First-principles data

Task: estimate the r²SCAN molecular dynamics result for the N knock-on in Si$_3$N$_4$ (β-phase Si$_3$N$_4$, 20.6 eV primary knock-on atom from a site off the C$_3$ axes, 3-fold coordinated by Si, 182-atom simulation cell at 0 K, launched roughly 3° off [10-10], 74° from head-on with a bonded neighbour, aimed to miss the N atom 4.2 Å ahead by 0.2 Å, one run).
Answer: PKA displacement at t = 27.27 fs 2.72 Å, PKA displacement at t = 40.74 fs 3.21 Å, PKA displacement at t = 58.43 fs 3.80 Å, PKA displacement at t = 88.77 fs 4.43 Å, PKA displacement at t = 130.16 fs 4.09 Å and PKA displacement at t = 196.63 fs 4.15 Å